Simulation summary

Q: What does PET-OMat-S (machine-learned potential) give for orthorhombic Sc2CuS (Cmcm)?
A: The volume is 17.9 A^3/atom.

Q: What does DFT (PBEsol) give for cubic Sc3S4 (I-43d)?
A: The volume is 16.9 A^3/atom.

Q: What does HSE06+BSE give for triclinic C6H8O4 (P1) ((010) biaxial strain, ε∥ = +3.6%, ε⊥ = 0)?
A: The Eb (lowest direct exciton) is 2.778 eV and the first bright exciton energy EX is 4.153 eV.

Task: estimate the HSE06+D3 result for monoclinic C6H14N2 (P2_1/c) (+2.25% equibiaxial strain in (001)).
Answer: electron band mass 1.37 m0